First-principles data

Compound  Space group  Theory  Result
Ca4Zn2N2AsP  Pm, monoclinic  r2SCAN  formation energy -1.06 eV/atom
Hf2ZrO  Cc, monoclinic  r2SCAN  bulk modulus 152 GPa